Calculated properties

| Formula | Space group | Case | Theory | Remark | Result |
|---|---|---|---|---|---|
| 4H-SiC | P63mc | La on Si's site, 4H polytype, quasi-cubic (k) Si site, neutral, 1 unpaired electron, averaged over directions | r²SCAN + T-matrix and Boltzmann transport | this method missed its lab check; leaves out scattering by the defect's spin or reorientation; rough, as it's largely extrapolated to long waves | κ_L at 300 K with 1 × 10²¹ defects/cm³ 31.9 W/mK |
| Cl-elimination step SiCl2N(C(CH3)(NCH3))(CH3)(ad) → SiClN(C(CH3)(NCH3))(CH3)(ad) + Cl(ad) on the Co/Si termination of CoSi2(110) | - | - | RPBE//rev-vdW-DF2 | not checked against measurements | reaction energy with each species adsorbed separately -0.12 eV |
| initially clean Al(110) with 6.7 O atoms added per nm² | - | recoil ejection of Al from the surface, θ = 0° kick along the outward normal to Al, 8.683 eV, anchored by 7 Al-Al and 4 Al-O bonds, 1.75 Å below the highest atom, 0.90 nm² cell, 0 K, single trajectory | r²SCAN molecular dynamics | - | restoring force on Al at 6.97 fs 2.65 eV/Å; restoring force on Al at 14.47 fs 2.65 eV/Å; restoring force on Al at 21.32 fs 3.41 eV/Å; restoring force on Al at 30.89 fs 2.01 eV/Å; restoring force on Al at 41.97 fs 1.53 eV/Å; restoring force on Al at 52.51 fs 1.29 eV/Å |
| dissociation of adsorbed SiH into adsorbed H and Si on Ru(0001) with 11.8 preadsorbed F atoms per nm² | - | supercell area of 1.02 nm² | optB88-vdW//rev-vdW-DF2 | the same calculation in rev-vdW-DF2 missed its lab check on clean surfaces' barriers; only an estimate, as no saddle converged | reverse activation barrier from the separately adsorbed products 0.58 eV |
| a free-standing (-111) film of 6 cation layers cut from monoclinic (P21/c) HfO2 | - | with 2 H2O taken up on each face, doped with 2 Y for Hf and 1 O vacancy per 44 Å² cell, dopants in the middle layers | PBEsol on r²SCAN+rVV10 geometries | not checked against measurements; sensitive to the arrangement of H | unsigned change in vacuum-level step relative to the undoped film 0.45 eV |
| water-solvated [Mn(C2H3O2)(OH)(H2O)4] complex | - | distorted octahedral, sextet, ligand bound by 1 carboxyl O; ligand, in any protonation state: acetate | ωB97M-V/SMD//B3LYP-D4 with no outer waters | - | WBI(Mn–O_carboxyl) 0.20; Wiberg index W_Mn–OH 0.29; lowest Mn–H2O bond order (Wiberg) 0.09; maximum Mn–OH₂ Wiberg bond index 0.14 |
| rhombohedral lanthanum aluminate | R-3c, No. 167 | silver at an interstitial site (Ag_i), at the energy minimum of the migration path | r2SCAN | rough, as the host's stress is far from linear; depends on the cell's size; not checked against measurements | trace of the relaxation volume tensor for q = +2, E_F at the VBM 23.8 Å³; ΔV_rel (q = +2, E_F = E_C) 21.9 Å³ |
| gaseous Ir(C5Me5)(CO) | - | name: carbonyl(pentamethylcyclopentadienyl)iridium | G0W0@ωB97X-D3(BJ)//ωB97X-D3(BJ) | not checked against measurements; a ground state's spin is unsure | binding energy of occupied level 1, counted from the highest, with levels of like energy grouped 6.5 eV; binding energy of occupied level 2, counted from the highest, with levels of like energy grouped 6.6 eV; binding energy of occupied level 3, counted from the highest, with levels of like energy grouped 7.5 eV; binding energy of occupied level 4, counted from the highest, with levels of like energy grouped 7.8 eV; binding energy of occupied level 5, counted from the highest, with levels of like energy grouped 8.1 eV; binding energy of occupied level 6, counted from the highest, with levels of like energy grouped 8.5 eV |
| (101) surface of α-cristobalite SiO2 with 4.9 Q³ silanols/nm² | - | band of the rock of CH3 bonded to Si (the highest in wavenumber of 3 such; 3 modes per cell) at the reacting site before the step O-SiMe3* + AlMe3 → O-AlMe2* + SiMe4 (earlier: SiMe3(NMe2) binds at O-H and loses NMe2 as HNMe2), 1.6 nm² surface cell | rev-vdW-DF2 | not checked against measurements | absolute IR intensity A per cell (E-field perpendicular to the surface) 24 km/mol |
| HfZrO4 | Pc | C on O's site next to N on O's site, polar orthorhombic phase, Hf and Zr in alternate (001) planes, charge -1, at a 4-fold site of O and a 3-fold site of O, C1 symmetry | HSE06 at r²SCAN's lattice | - | N–C bond length at the defect 1.509 Å |
| rutile-structured TiO2 with Ti-site co-substitution of 1 Y and 1 Sb per 16-f.u. supercell | - | energetically most favorable arrangement found, stress-free monoclinic cell (Cm), referred to ideal rutile axes with a ≤ b | PBEsol | the same calculation in r2SCAN+rVV10 missed its lab check; the rutile cell can't hold a distortion that may lower it; functionals disagree on how polar it is; the cell is polar, so this may be a frozen ferroelectric's response; undoped rutile TiO2 comes out much too soft | frequency of the soft mode polarized along a 37 cm⁻¹; soft phonon frequency for polarization along b 37 cm⁻¹; soft-mode frequency along the c axis 103 cm⁻¹; relative contribution of the soft mode to the lattice dielectric constant along a 0.36; soft-mode fraction of the ionic dielectric constant along b 0.36; soft-mode share of the c-axis lattice permittivity 0.12 |
| amorphous In-Zn mixed oxide with a molar In-to-Zn ratio of 2:1 | - | O atom (bonded to 3 In and 1 Zn; 3.51 Å from the defect) at an O vacancy holding two H (charge 0; as two H on metals; the missing O was bonded to 4 In; nearest metals In at 1.9 Å, In at 2.1 Å, In at 2.4 Å, In at 2.6 Å and In at 3.4 Å) | HSE06 on r²SCAN geometries | such values missed their lab check; a learned potential made the glass | NQCC C_Q for ¹⁷O -2.49 MHz |
| ML TaOCl2 (structure type: NbOI2) | - | energy-minimized from a polar starting model | r²SCAN+rVV10 | not checked against measurements; it has no polar well | thickness between the outermost atomic planes 3.93 Å |
| bare (0001) surface of α-Al2O3 | - | reaction AlCl3(PEt3)* + 3 H* (on O) → Al vacancy holding 3 H + AlCl3(PEt3)(g) at a top Al atom (originally bonded to 3 O), 1.37 nm² supercell | ωB97M-V//r²SCAN+rVV10 | not checked against measurements; a state may be metastable | etch product desorption energy 3.00 eV |
| amorphous-phase ZrSiO4 | - | one triplet O2 molecule | rev-vdW-DF2 on r²SCAN+rVV10 geometries | not checked against measurements; a learned potential made the glass; the search can miss sites where the gas takes an electron or reacts | ΔE_sol (free gas → lowest-energy site, negative if exothermic, median over 5 cells) 0.18 eV |
| interstitial O2 molecule in a-GaZnO with Ga:Zn = 1:2 | - | - | r2SCAN | a learned potential made the glass; not checked against measurements; it may sooner change its charge at most sites; a lower hop is often missed; one hop doesn't show how mobile it is; the sites that gave a value needn't be typical | standard deviation of the lowest single-hop O2 migration barrier over void-adjacent sites in charge state 0 0.54 eV |
| additional yttrium atom in the amorphous HfO2 matrix | - | Fermi energy at midgap | r²SCAN+rVV10 on r²SCAN geometries | not checked against measurements; a learned potential made the glass | thermodynamically stable charge state 3 e |
| gallium arsenide | - | zinc-vacancy pair (Zn_Ga–V_As), charge +1, spin 1/2, about Cs symmetry, nucleus: As with 4 Ga at 2.45 to 2.47 Å, 2.45 Å from the atom with the most spin | DD-PBE0 on HSE06 geometries | this charge is never the stable one | eQV_zz/h at the ⁷⁵As nucleus 22.5 MHz; net spin within the atom's Voronoi cell 0.044 electrons |
| amorphous In-Ga mixed oxide with a molar In-to-Ga ratio of 1:2 | - | Ga atom (bonded to 5 O; 3.70 Å from the defect) at an O vacancy holding two H (charge +2; as one H on metal and a hydroxyl; the missing O was bonded to 1 In and 2 Ga; nearest metals Ga at 1.9 Å, In at 2.2 Å, Ga at 2.5 Å, Ga at 2.8 Å and Ga at 3.6 Å) | LAK on r²SCAN geometries | such values missed their lab check; a learned potential made the glass | gallium-71 quadrupolar coupling C_Q -25.7 MHz |
| Ge(111), with one H on each top Ge atom | - | etch step (*Ge)GeH2Cl + H2O(g) → *GeH + GeH2Cl(OH)(g) (H2O breaking the last Ge-Ge back bond), 1.25 nm² cell | transition-state theory on r²SCAN+rVV10 | this method missed its lab check on barriers | log10(r/s⁻¹) for barrier crossing per vacant site from the gas at 1 Torr and 25 °C -21.4; log10(r/s⁻¹) for barrier crossing per vacant site from the gas at 1 Torr and 250 °C -11.4; log10(r/s⁻¹) for barrier crossing per vacant site from the gas at 1 Torr and 600 °C -6.0; base-10 logarithm of the first-order rate constant in s⁻¹ for reaction of the adsorbed reactant at 25 °C -15.7; base-10 logarithm of the first-order rate constant in s⁻¹ for reaction of the adsorbed reactant at 250 °C -4.5 |
| intermediate in the aqueous oxidation of the Si-Si bond of Si(OH)3-SiH2SiH3 (a cluster model of silicon) by peracetic acid | - | 3 further explicit waters, etchant at 1 mol/L, multistep oxidation; at this point: adduct | ωB97M-V/SMD//B3LYP-D4 | - | Wiberg bond index of the Si–Si bond to the leaving group 0.82; net atomic charge of the silicon centre from intrinsic atomic orbitals 1.52 e; intrinsic atomic orbital (IAO) charge of the departing silicon 0.11 e |
| amorphous In-Ga-Zn-O (In:Ga:Zn = 1:1:4) | - | O atom (bonded to 1 In, 1 Ga and 2 Zn; 3.71 Å from the defect) at an O vacancy with one H 3.0 Å away (charge -1; as H on metal; the missing O was bonded to 1 In and 2 Zn; the metals nearest to the vacant site are In at 1.5 Å, Zn at 1.7 Å, Zn at 2.6 Å, Ga at 3.1 Å and Zn at 3.1 Å) | HSE06 on r²SCAN geometries | such values missed their lab check; a learned potential made the glass; metals trap two of the electrons, and in HSE06 such forms are almost never as stable as charge +1; the sign means little, as η is near 1 | NQCC C_Q for ¹⁷O -2.99 MHz |
| H-terminated Si(110) (one H per surface Si atom) | - | ordered monolayer of the alkyne C14H26 (Si-H* + R-C≡CH → Si-CH=CHR*, R = dodecyl) | BEEF-vdW on rev-vdW-DF2 geometries | not checked against measurements; a small difference, which magnifies errors | grafting energy per additional molecule between grafting densities of 3.19 and 4.79 nm⁻² (negative = favourable) -2.2 eV |
| the reaction SiBr3Cl* → SiBr2Cl* + Br* on Sc/Si-terminated ScSi(010) (axes c < a < b) | - | - | rev-vdW-DF2 | not checked against measurements | reaction energy with each species adsorbed separately -1.34 eV |
| amorphous In-Zn mixed oxide with a molar In-to-Zn ratio of 1:5 | - | O atom (bonded to 1 In and 3 Zn at 1.97 to 2.18 Å) (the lower in coupling of 2 such), quenched, defect-free, sample ID 3 | r2SCAN | such values missed their lab check; a learned potential made the glass | NQCC C_Q for ¹⁷O 1.59 MHz; electric-field-gradient (EFG) asymmetry η 0.21 |
| NbB2 | P6/mmm | Sb migration by the vacancy mechanism, on Nb's site, paired with a vacancy of Nb | r2SCAN | not checked against measurements; the ideal crystal is unstable in this method; activation energies built on it missed their lab check | activation energy for migration within the (001) plane 5.12 eV; upper bound on the barrier to 3D long-range migration, E_m 7.82 eV; highest saddle-point energy for solute jumps, relative to the most stable solute–vacancy pair 1.59 eV |
| baddeleyite-type hafnium oxide | - | niobium-strontium pair (Nb_Hf–Sr_Hf), ground-state configuration in each charge state | r2SCAN | the pair may not be bound; the supercell may bias an open shell's anisotropy; not checked against measurements | dE_f/dε_∥ ((001) biaxial strain, tension positive, charge state -3, E_F = E_VBM) -368 meV/%; strain sensitivity of the charged-state formation energy at the VBM, q = -3, uniaxial tensile stress along [100], signed per unit tensile strain -218 meV/% |
| amorphous GeSe | - | reaction Ge-Ge + HF → Ge-F + H-Ge of one molecule with one Ge-Ge bond, at one 2.62 Å bond picked for a low transition state, with the attacked Ge bonded to 2 Se and 2 Ge, and the leaving Ge to 1 Se and 2 Ge at angles of 81° and 101° to the bond | r²SCAN+rVV10 | a learned potential made the glass | ZPVE contribution to the reactant-complex energy (w.r.t. the infinitely separated molecule and glass) 0.03 eV |
| H transfer to the surface (Si3H8* → SiH3SiH2SiH2* + H*) on the Si-terminated (112) slab of tetragonal WSi2 with a preadsorbed Br layer of 6.4 atoms nm⁻² | - | supercell area of 1.24 nm² | RPBE//rev-vdW-DF2 | the surface itself rearranges; the layer has a lower arrangement that the search missed; the layer rearranges into a higher form than its reference, and a lower one may exist; the saddle is mainly another motion than the bond's breaking; the reactant is unbound in this method, so this means little | forward barrier E_a,fwd, referenced to the adsorbed reactant 2.00 eV |
| reaction Ti(CH3)Cp2* → TiCp2* + CH3* on Si/Ti-terminated C54-TiSi2(131) (axes a < b < c) | - | - | harmonic transition-state theory on RPBE//rev-vdW-DF2 | an adsorbate's ring lies on the surface, and has nearly left its metal | lg(k_fwd/s⁻¹) at 200 °C 7.3; lg(k_fwd/s⁻¹) at 300 °C 8.3; lg(k_fwd/s⁻¹) at 400 °C 9.1; log10 of the reverse rate constant in s⁻¹ at 300 °C, per site at unit coverages 2.6 |
| RhSi | Pnma | Cl trapped at a vacancy of Si, Cl next to 6 Rh and 2 Si | RPBE on rescaled r²SCAN geometries | not checked against measurements | binding energy E_b between the vacancy and the Cl interstitial (zero-point vibrations omitted, positive if binding is favourable) 4.59 eV; energy released when the vacancy captures an interstitial Cl atom (positive if exothermic, with r²SCAN zero-point correction) 4.60 eV |
| near-interface V_Al in a pseudomorphic Al0.5Ga0.5N/GaN(0001) heterostructure | - | d = 1.6 Å from interface 1 into Al0.5Ga0.5N, the Ga face (0001) of GaN against Al0.5Ga0.5N, 4-fold N coordination | r2SCAN | one site in one model; the same calculation in HSE06 missed its lab check | effective electron correlation energy, U_eff, of the defect in charge state -1 0.41 eV; effective electron correlation energy, U_eff, of the defect in charge state -2 0.33 eV |